{"compound": "cubic double perovskite Ba2UZnO6", "system": "neutral vacant oxygen site (VO), 40 atoms per supercell", "method": "PBEsol+U", "net magnetic moment of the simulation cell (spin only) [μ_B]": 2, "largest on-site spin moment [μ_B]": 0.850}
{"compound": "orthorhombic perovskite KNbO3", "system": "germanium at the niobium position (GeNb), 1 out of 8", "method": "AM05", "remark": "doubtful: the moment doesn't fit the electron count, so bands are partly filled on this k-mesh", "net magnetic moment of the simulation cell (spin only) [μ_B]": 0.555, "largest on-site spin moment [μ_B]": 0.057}